First-principles data

r2SCAN predicts that Al on Ti's site in amorphous Ti38B25N37 (mean over sites) (remark: not checked against measurements; a learned potential made the glass; sites were chosen for an easy hop of the host's atom) has a vacancy binding energy, Eb, with a neighbouring Ti vacancy (positive if attractive) of 0.19 eV, a barrier to jump into a neighbouring Ti vacancy of 0.85 eV and a ΔEa vs Ti self-diffusion, vacancy hop (barrier difference − binding) of -0.74 eV.